Simulation summary

Task: estimate the DFT (r2SCAN) result for germanium at the coincidence-lattice interface of molybdenum (110) with the oxygen-terminated (0001) face of α-quartz SiO₂ (most open Mo site, solute density 1/1.19 nm⁻², coincidence cell 17:6, twist 4.7°, ε(SiO₂) = -0.9%, -4.3%) (remark: not checked against measurements; an idealized interface, with no sites tried inside the SiO2; the partner has distorted).
Answer: segregation energy relative to a substitutional site in bulk Mo (negative = favorable segregation) -0.05 eV

Q: What does DFT (r2SCAN) give for Ni impurity at the bcc-Mo Σ13(510)[001] STGB (solute on the Mo site 2.2 Å away from the interface plane, boundary area of 0.76 nm² per solute atom) (remark: this method missed its lab check)?
A: The segregation energy relative to a substitutional site in bulk Mo (negative = favorable segregation) is -0.51 eV.

Q: What does DFT (r2SCAN) give for Co at the Mo(110)/TiN(111) coincidence interface with N-terminated TiN (most open Mo site, solute density 1/0.98 nm⁻², coincidence cell 14:13, twist 0.8°, ε(TiN) = 0.2%, -2.7%) (remark: not checked against measurements; an idealized interface, with no sites tried inside the TiN)?
A: The segregation energy relative to a substitutional site in bulk Mo (negative = favorable segregation) is -0.12 eV.

Q: What does RPBE+D4 give for F solute at the Mo(110)∥BLG coincidence-lattice interface (solute coverage of one atom per 1.12 nm², surface unit cells matched 16:22, relative rotation 6.2°, -0.1% and -2.6% strain on graphene) (remark: not checked against measurements; an idealized interface, with no sites tried inside the graphene; its dispersion energy is unsure; its electronic state is unsure)?
A: The solute binding energy at the most stable site relative to a substitutional site in bulk Mo, negative if bound is -4.20 eV.